TiNb2Al2 (space group P4/mbm, #127) by HSEsol+SOC → mean atomic volume 16.5 A^3/atom
CsSnF2Br (space group Cm, #8), -0.75% uniaxial strain along [010] by GGA-PBEsol → mean atomic volume 29.6 A^3/atom